{"compound": "Sc in place of Al paired with Sc in place of Al at the 180° domain wall on (10-10) in wurtzite AlN", "system": "the zigzag inversion boundary IDB*, charge 0, defect at (0.333, 0.667, 0) and (-0.667, -0.333, 0) of the non-polar parent's cell, one defect per 93 Å² of wall, wall moving held flat", "method": "r2SCAN on r2SCAN+rVV10 geometries", "remark": "not checked against measurements", "overall energy barrier for the domain wall to pass the defect, easier direction [eV]": 3.209, "largest overall uphill energy for the domain wall to get past the defect, harder of the two directions [eV]": 3.266, "ΔE‡ for motion of the undefected domain wall, same area of wall [eV]": 3.110}
{"compound": "Al in place of Hf paired with a vacancy of O at the 180° domain wall on (010) in polar orthorhombic (Pca21) HfO2", "system": "with the tetragonal pattern kept and the polar layers in register, charge +1, defect at (0, 0, 0) and (-0.25, -0.25, 0.25) of the non-polar parent's cell, 3-fold O site, one defect per 53 Å² of wall, wall moving with oxygen staying in its cation tetrahedron", "method": "LDA on r2SCAN+rVV10 geometries", "remark": "not checked against measurements; the wall slides freely from some places; uncorrected for its images' field, which can attract the wall", "overall energy barrier for the domain wall to pass the defect, easier direction [eV]": 1.489, "largest overall uphill energy for the domain wall to get past the defect, harder of the two directions [eV]": 1.526}
{"compound": "Ta in place of Hf paired with N in place of O at the 180° domain wall on (010) in polar orthorhombic (Pca21) Hf0.5Zr0.5O2", "system": "tetragonal distortion pattern retained, polar layers in registry, alternating cation planes along [001], q = 0, defect pair at fractional coordinates (0, 0, 0) and (0.25, -0.25, 0.25) of the nonpolar parent, 3-coordinate O site, 53 Å² of wall per pair, wall migration without oxygen leaving its cation tetrahedron", "method": "HSE06 on r2SCAN+rVV10 geometries", "remark": "not checked against measurements; the wall slides freely from some places", "overall energy barrier for the domain wall to pass the defect, easier direction [eV]": 0.278, "largest overall uphill energy for the domain wall to get past the defect, harder of the two directions [eV]": 0.689}
{"compound": "interstitial O at the 180° domain wall on (010) in polar orthorhombic (Pca21) HfO2", "system": "tetragonal mode preserved across the wall, polar layers in registry, charge state -2, defect at (0, 0, 0.5) in the nonpolar parent cell, one defect per 53 Å² of wall, wall motion with O remaining inside its cation tetrahedron", "method": "r2SCAN on r2SCAN+rVV10 geometries", "remark": "not checked against measurements; the defect partly reverses its neighbours; the defect changes its form as the wall passes; a layer can be half reversed, so the wall's places are only nominal; the extra O can hold its layer partly reversed; the wall slides freely from some places; uncorrected for its images' field, which can attract the wall", "overall energy barrier for the domain wall to pass the defect, easier direction [eV]": 0.583, "largest overall uphill energy for the domain wall to get past the defect, harder of the two directions [eV]": 0.584}
{"compound": "a vacancy of O at the 180° domain wall on (100) in polar orthorhombic (Pca21) ZrO2", "system": "with the tetragonal pattern reversed and the polar layers in register, charge +2, defect at (0.25, 0.25, 0.25) of the non-polar parent's cell, 4-fold O site, one defect per 51 Å² of wall, wall moving with oxygen crossing the cation plane", "method": "LDA on r2SCAN+rVV10 geometries", "remark": "not checked against measurements; the wall slides freely from some places; uncorrected for its images' field, which can attract the wall", "overall energy barrier for the domain wall to pass the defect, easier direction [eV]": 0.374, "largest overall uphill energy for the domain wall to get past the defect, harder of the two directions [eV]": 0.380}
{"compound": "H impurity replacing O at the 180° DW on (100) in the polar o-phase (Pca2_1) of HfO2", "system": "with the tetragonal pattern reversed and the polar layers in register, charge +1, defect at (0.25, 0.75, 0.25) of the non-polar parent's cell, 3-fold O site, one defect per 51 Å² of wall, wall moving with oxygen crossing the cation plane", "method": "PBEsol on r2SCAN+rVV10 geometries", "remark": "not checked against measurements; the wall slides freely from some places; uncorrected for its images' field, which can attract the wall", "overall energy barrier for the domain wall to pass the defect, easier direction [eV]": 0.508, "largest overall uphill energy for the domain wall to get past the defect, harder of the two directions [eV]": 0.519}
{"compound": "Mg impurity replacing Hf at the 180° DW on (010) in the polar o-phase (Pca2_1) of Hf0.5Zr0.5O2", "system": "tetragonal pattern preserved, polar layers aligned, layered cation ordering alternating along c, charge state -2, defect at (0, 0, 0) in the nonpolar parent cell, one defect per 53 Å² of wall area, wall motion with O remaining inside its cation tetrahedron", "method": "r2SCAN+rVV10", "remark": "not checked against measurements; the wall slides freely from some places; uncorrected for its images' field, which can attract the wall", "overall energy barrier for the domain wall to pass the defect, easier direction [eV]": 0.367, "largest overall uphill energy for the domain wall to get past the defect, harder of the two directions [eV]": 0.369}
{"compound": "Al in place of Hf paired with a vacancy of O at the 180° domain wall on (100) in polar orthorhombic (Pca21) Hf0.5Zr0.5O2", "system": "with the tetragonal pattern reversed and the polar layers in register, cations ordered in planes that alternate along c, charge +1, defect at (0, 0, 0) and (-0.25, -0.25, 0.25) of the non-polar parent's cell, 3-fold O site, one defect per 51 Å² of wall, wall moving with oxygen crossing the cation plane", "method": "LDA on r2SCAN+rVV10 geometries", "remark": "not checked against measurements; the wall slides freely from some places; a well on the path isn't counted; uncorrected for its images' field, which can attract the wall", "overall energy barrier for the domain wall to pass the defect, easier direction [eV]": 0.991, "largest overall uphill energy for the domain wall to get past the defect, harder of the two directions [eV]": 1.048}
{"compound": "Sc in place of Ga paired with Sc in place of Ga at the 180° domain wall on (10-10) in wurtzite GaN", "system": "the zigzag inversion boundary IDB*, charge 0, defect at (0.333, 0.667, 0) and (-0.667, -0.333, 0) of the non-polar parent's cell, one defect per 99 Å² of wall, wall moving held flat", "method": "r2SCAN+rVV10", "remark": "not checked against measurements", "overall energy barrier for the domain wall to pass the defect, easier direction [eV]": 3.556, "largest overall uphill energy for the domain wall to get past the defect, harder of the two directions [eV]": 3.556, "ΔE‡ for motion of the undefected domain wall, same area of wall [eV]": 3.439}
{"compound": "polar orthorhombic Pca2₁ Hf0.5Zr0.5O2 with La on an Hf site paired with a vacant O site at the 180° domain wall on (100)", "system": "with the tetragonal pattern reversed and the polar layers in register, cations ordered in planes that alternate along c, charge +1, defect at (0, 0, 0) and (0.25, -0.25, 0.25) of the non-polar parent's cell, 3-fold O site, one defect per 51 Å² of wall, wall moving with oxygen crossing the cation plane", "method": "r2SCAN+rVV10", "remark": "not checked against measurements; the defect changes its form as the wall passes; a layer can be half reversed, so the wall's places are only nominal; the defect's form is only metastable; the wall slides freely from some places; a well on the path isn't counted; uncorrected for its images' field, which can attract the wall", "overall energy barrier for the domain wall to pass the defect, easier direction [eV]": 1.547, "largest overall uphill energy for the domain wall to get past the defect, harder of the two directions [eV]": 1.572}
{"compound": "La in place of Hf paired with a vacancy of O at the head-to-tail 90° domain wall on (011) in polar orthorhombic (Pca21) HfO2", "system": "a twin that exchanges b and c, by the operation (a,c,b), charge +1, defect at (0, 0, 0) and (0.25, -0.25, -0.25) of the non-polar parent's cell, 3-fold O site, one defect per 74 Å² of wall, wall moving with oxygen staying in its cation tetrahedron", "method": "HSE06 on r2SCAN+rVV10 geometries", "remark": "not checked against measurements; the periodic cell distorts the wall's potential step; the wall slides freely from some places; only estimated from the clean wall's barrier; uncorrected for its images' field, which can attract the wall", "overall energy barrier for the domain wall to pass the defect, easier direction [eV]": 0.695, "largest overall uphill energy for the domain wall to get past the defect, harder of the two directions [eV]": 0.696}
{"compound": "polar orthorhombic Pca2₁ Hf0.5Zr0.5O2 with Gd on an Hf site paired with a vacant O site at the 180° domain wall on (010)", "system": "tetragonal distortion pattern retained, polar layers in registry, alternating cation planes along [001], q = +1, defect pair at fractional coordinates (0, 0, 0) and (0.25, -0.25, 0.25) of the nonpolar parent, 3-coordinate O site, 53 Å² of wall per pair, wall migration without oxygen leaving its cation tetrahedron", "method": "LDA on r2SCAN+rVV10 geometries", "remark": "not checked against measurements; the wall slides freely from some places; a well on the path isn't counted; uncorrected for its images' field, which can attract the wall", "overall energy barrier for the domain wall to pass the defect, easier direction [eV]": 0.703, "largest overall uphill energy for the domain wall to get past the defect, harder of the two directions [eV]": 0.895}
{"compound": "Si in place of Al paired with C in place of N at the 180° domain wall on (11-20) in wurtzite AlN", "system": "the armchair inversion boundary, charge 0, defect at (0.333, 0.667, 0) and (-0.333, 0.333, 0) of the non-polar parent's cell, one defect per 107 Å² of wall, wall moving held flat", "method": "PBEsol on r2SCAN+rVV10 geometries", "remark": "not checked against measurements", "overall energy barrier for the domain wall to pass the defect, easier direction [eV]": 2.249, "largest overall uphill energy for the domain wall to get past the defect, harder of the two directions [eV]": 2.283, "ΔE‡ for motion of the undefected domain wall, same area of wall [eV]": 1.873}
{"compound": "polar orthorhombic Pca2₁ ZrO2 with La on an Zr site paired with a vacant O site at the 180° domain wall on (100)", "system": "with the tetragonal pattern reversed and the polar layers in register, charge +1, defect at (0, 0, 0) and (0.25, -0.25, -0.25) of the non-polar parent's cell, 3-fold O site, one defect per 51 Å² of wall, wall moving with oxygen crossing the cation plane", "method": "PBEsol on r2SCAN+rVV10 geometries", "remark": "not checked against measurements; the wall slides freely from some places; uncorrected for its images' field, which can attract the wall", "overall energy barrier for the domain wall to pass the defect, easier direction [eV]": 0.951, "largest overall uphill energy for the domain wall to get past the defect, harder of the two directions [eV]": 1.151}
{"compound": "Y_Hf–V_O defect pair at a 90° head-to-tail domain wall on the (011) plane of ferroelectric Hf0.5Zr0.5O2 (Pca21)", "system": "a twin that exchanges b and c, by the operation (a,c,b), cations ordered in planes that alternate along a, charge +1, defect at (0, 0, 0) and (0.25, -0.25, -0.25) of the non-polar parent's cell, 3-fold O site, one defect per 75 Å² of wall, wall moving with oxygen staying in its cation tetrahedron", "method": "HSE06 on r2SCAN+rVV10 geometries", "remark": "not checked against measurements; the periodic cell distorts the wall's potential step; the wall slides freely from some places; only estimated from the clean wall's barrier; uncorrected for its images' field, which can attract the wall", "overall energy barrier for the domain wall to pass the defect, easier direction [eV]": 0.623, "largest overall uphill energy for the domain wall to get past the defect, harder of the two directions [eV]": 0.624}
{"compound": "N in place of O at the head-to-tail 90° domain wall on (011) in polar orthorhombic (Pca21) HfO2", "system": "a twin that exchanges b and c, by the operation (a,c,b), charge -1, defect at (0.25, 0.75, 0.25) of the non-polar parent's cell, O site 3-fold in one domain and 4-fold in the other, one defect per 74 Å² of wall, wall moving with oxygen staying in its cation tetrahedron", "method": "HSE06 on r2SCAN+rVV10 geometries", "remark": "not checked against measurements; the periodic cell distorts the wall's potential step; the wall slides freely from some places; uncorrected for its images' field, which can attract the wall", "overall energy barrier for the domain wall to pass the defect, easier direction [eV]": 0.121, "largest overall uphill energy for the domain wall to get past the defect, harder of the two directions [eV]": 0.565}
{"compound": "Mg–Hf pair replacing two host Al atoms at the 180° domain wall lying in the (10-10) plane of wurtzite (P6_3mc) AlN", "system": "zigzag IDB*, defect charge 0 e, positions (0.333, 0.667, 0) and (-0.667, -0.333, 0) in fractions of the non-polar parent unit cell, 1 defect/93 Å² of domain wall, wall constrained to stay flat while moving", "method": "HSE06 on r2SCAN+rVV10 geometries", "remark": "not checked against measurements", "overall energy barrier for the domain wall to pass the defect, easier direction [eV]": 3.217, "largest overall uphill energy for the domain wall to get past the defect, harder of the two directions [eV]": 3.286, "ΔE‡ for motion of the undefected domain wall, same area of wall [eV]": 3.071}
{"compound": "polar orthorhombic Pca2₁ ZrO2 with Y on an Zr site paired with a vacant O site at the 180° domain wall on (010)", "system": "wall without tetragonal-mode reversal or polar-layer shift, moving with O kept inside its metal tetrahedron, one q = +1 complex per 54 Å² of wall, located at (0, 0, 0) and (-0.25, -0.25, -0.25) in the non-polar parent cell, 3-fold O site", "method": "r2SCAN on r2SCAN+rVV10 geometries", "remark": "not checked against measurements; the defect's form is only metastable; the wall slides freely from some places; only estimated from the clean wall's barrier; uncorrected for its images' field, which can attract the wall", "overall energy barrier for the domain wall to pass the defect, easier direction [eV]": 1.168, "largest overall uphill energy for the domain wall to get past the defect, harder of the two directions [eV]": 1.196}
{"compound": "B in place of Al paired with Sc in place of Al at the 180° domain wall on (21-30) in wurtzite AlN", "system": "an IDB* with a kink every 2½ cells, whose step moves those kinks, charge 0, defect at (0.333, 0.667, 0) and (-0.667, -0.333, 0) of the non-polar parent's cell, one defect per 82 Å² of wall", "method": "r2SCAN+rVV10", "remark": "not checked against measurements", "overall energy barrier for the domain wall to pass the defect, easier direction [eV]": 1.286, "largest overall uphill energy for the domain wall to get past the defect, harder of the two directions [eV]": 1.286, "ΔE‡ for motion of the undefected domain wall, same area of wall [eV]": 1.025}
{"compound": "a vacancy of O at the 180° domain wall on (010) in polar orthorhombic (Pca21) Hf0.5Zr0.5O2", "system": "with the tetragonal pattern kept and the polar layers in register, cations ordered in planes that alternate along c, charge +1, defect at (0.25, 0.75, 0.25) of the non-polar parent's cell, 3-fold O site, one defect per 53 Å² of wall, wall moving with oxygen staying in its cation tetrahedron", "method": "r2SCAN+rVV10", "remark": "not checked against measurements; the wall slides freely from some places; uncorrected for its images' field, which can attract the wall", "overall energy barrier for the domain wall to pass the defect, easier direction [eV]": 0.305, "largest overall uphill energy for the domain wall to get past the defect, harder of the two directions [eV]": 0.348}
{"compound": "Si in place of Hf at the 180° domain wall on (010) in polar orthorhombic (Pca21) HfO2", "system": "with the tetragonal pattern kept and the polar layers in register, charge 0, defect at (0, 0, 0) of the non-polar parent's cell, one defect per 53 Å² of wall, wall moving with oxygen staying in its cation tetrahedron", "method": "LDA on r2SCAN+rVV10 geometries", "remark": "not checked against measurements; the wall slides freely from some places", "overall energy barrier for the domain wall to pass the defect, easier direction [eV]": 1.048, "largest overall uphill energy for the domain wall to get past the defect, harder of the two directions [eV]": 1.050}
{"compound": "O-site N at the (011) head-to-tail 90° domain boundary in ferroelectric Pca21 Hf0.5Zr0.5O2", "system": "a twin that exchanges b and c, by the operation (a,c,b), cations ordered in planes that alternate along a, charge -1, defect at (0.25, 0.75, 0.75) of the non-polar parent's cell, 3-fold O site, one defect per 75 Å² of wall, wall moving with oxygen staying in its cation tetrahedron", "method": "r2SCAN on r2SCAN+rVV10 geometries", "remark": "not checked against measurements; the periodic cell distorts the wall's potential step; the wall slides freely from some places; uncorrected for its images' field, which can attract the wall", "overall energy barrier for the domain wall to pass the defect, easier direction [eV]": 0.157, "largest overall uphill energy for the domain wall to get past the defect, harder of the two directions [eV]": 0.187}
{"compound": "Sr in place of Hf paired with a vacancy of O at the 180° domain wall on (010) in polar orthorhombic (Pca21) Hf0.5Zr0.5O2", "system": "with the tetragonal pattern kept and the polar layers in register, cations ordered in planes that alternate along c, charge 0, defect at (0, 0, 0) and (0.25, -0.25, 0.25) of the non-polar parent's cell, 3-fold O site, one defect per 53 Å² of wall, wall moving with oxygen staying in its cation tetrahedron", "method": "LDA on r2SCAN+rVV10 geometries", "remark": "not checked against measurements; the defect partly reverses its neighbours; the defect changes its form as the wall passes; a layer can be half reversed, so the wall's places are only nominal; the wall slides freely from some places; a lower form on the path isn't counted; a well on the path isn't counted; an upper bound", "overall energy barrier for the domain wall to pass the defect, easier direction [eV]": 0.544, "largest overall uphill energy for the domain wall to get past the defect, harder of the two directions [eV]": 1.715}
{"compound": "polar orthorhombic Pca2₁ HfO2 with Y on an Hf site paired with a vacant O site at the 180° domain wall on (100)", "system": "wall without tetragonal-mode reversal or polar-layer shift, moving with O kept inside its metal tetrahedron, one q = +1 complex per 51 Å² of wall, located at (0.5, 0, 0.5) and (0.25, -0.25, 0.25) in the non-polar parent cell, 3-fold O site", "method": "HSE06 on r2SCAN+rVV10 geometries", "remark": "not checked against measurements; the wall slides freely from some places; the fixed cell favours places midway through a step; depends on the cell's width; uncorrected for its images' field, which can attract the wall", "overall energy barrier for the domain wall to pass the defect, easier direction [eV]": 0.780, "largest overall uphill energy for the domain wall to get past the defect, harder of the two directions [eV]": 0.988}